According to r2SCAN+rVV10, the PaN(100)/AlF$_{3}$(01$\bar{1}$2) interface (remark: this method failed a lab check: work of separation) has an ideal work of separation of 0.86 J/m².
At the r2SCAN+rVV10 level, P-6m2 TaN(10-11) on Pnnm CrB4(100) shows an ideal work of separation of 4.96 J/m², a shortest interatomic distance across the interface of 1.68 Å and a contact potential difference Φ(TaN) − Φ(CrB$_{4}$) of -0.20 eV.